cubic BaTiO3 (Pm-3m), -0.5% uniaxial strain along [110]; GLLB-SC (remark: doubtful); harmonic mean of the directional hole effective masses 0.724 m0
GaBN2 (Pmm2), at 3 GPa; LDA; atomic volume 10.2 A^3/atom
zinc-blende AlAs (F-43m), -3% biaxial strain in the (001) plane; r²SCAN; E$_{strained}$ − E$_{unstrained}$ 16.55 meV atom⁻¹; mean biaxial stress (tension positive) -3.976 GPa
YAl$_{7}$N$_{8}$ (#123), at a pressure of 1.5 GPa; vdW-DF-C09; computed smallest valence-to-conduction band gap at the same k-point 0.269 eV
wurtzite aluminium antimonide, at the lattice parameters of GaSb; PET-MAD-S 1.6+D3(BJ) (machine-learned potential); incompressibility 58 GPa; vs experiment: unstrained AlSb (zincblende, F-43m): bulk modulus = 58 GPa
Cu$_{2}$CdSnO$_{4}$ (#164); PBE+D3(BJ); computed electronic band gap 0.00 eV
CdHgZnTe$_{3}$ (#156), (0001) biaxial strain, ε = -1.2%; PBEsol; E$_{strained}$ − E$_{unstrained}$ 2.302 meV atom⁻¹; mean biaxial stress (tension positive) -0.963 GPa
SrN2 (I4/mmm); PET-MAD-S 1.6 (machine-learned potential); E$_{form}$ -0.65 eV/atom